[r2SCAN, averaged at 300 K] tetragonal Ga₂GeTe [P4̄m2, No. 115]: average hole effective mass = 0.35 m0
[DFT (PBEsol)] rhombohedral Sc₂Mg₃Cd₃ [R3m, No. 160]: cell volume per atom = 21 Å^3/atom